DFT results

With HSE06 ΔSCF on r2SCAN+rVV10 geometries, we obtain for an F atom (bonded to C; one of 6 alike) of intact adsorbed hexafluoroacetylacetone (enol) on aminated monoclinic HfO2(001), with 3.8 bridging NH2 and 3.8 bridging OH per nm² (coverage 0.95 per nm²) (remark: its lab check passed, but had no case like this; the surface is metastable, as it has a lower form; at best metastable, as a reacted form is lower; a bond of the surface opens) a core-level F 1s binding energy (from the vacuum level of the adsorbate-free surface, calibrated to one measured line) of 692.65 eV.